DFT results

We ran HSE06 on Cs₂Pm₂ZrSe₆ (No. 12) (remark: 4f levels left out) and found that its calculated band gap is 2.23 eV.
We ran HSE06 on Na₂PaIrO₆ (No. 12) and found that its calculated band gap is 0.93 eV.